## PdAuSn (R3m, no. 160)
PET-OMat-S (machine-learned potential) results
wavenumber of the lowest-lying optical phonon at the Brillouin zone centre (negative if imaginary): 107.4 cm-1

## InGa6As7 (R3m)
DFT-r2SCAN results
enthalpy of formation: -0.4 eV per atom

## PuSi (Fm-3m, no. 225)
DFT (LDA) results
remark: not the ground state; without LO-TO splitting
highest-frequency Γ mode without LO–TO splitting: 247 cm-1

## Ti5Ni4Al (P4/mmm)
DFT-PBEsol results
incompressibility: 154 GPa

## Pt2ZnSi2 (P-3m1, no. 164), pressure: 8 GPa
r²SCAN+SOC results
near-Fermi-level density of states (DOS, window half-width ≈ 0.2 eV): 0.269 states/eV per atom

## Ti2Co2Al (Immm, no. 71)
DFT-PBEsol results
near-Fermi-level density of states (DOS, window half-width ≈ 0.2 eV): 0.688 states/eV per atom
VRH shear modulus G: 60.12 GPa
E_VRH: 161.3 GPa
Poisson's ratio ν_H in the Hill approximation: 0.342
isotropic aggregate V_P: 6.474 km s⁻¹
polycrystalline transverse sound velocity: 3.175 km s⁻¹

## SrPbW2O8 (I-4, no. 82)
DFT-HSE06 results
enthalpy of formation: -2.3 eV per atom

## Ag3In2 (C2/m, no. 12)
HSE12s results
volume per atom: 21 Å^3/atom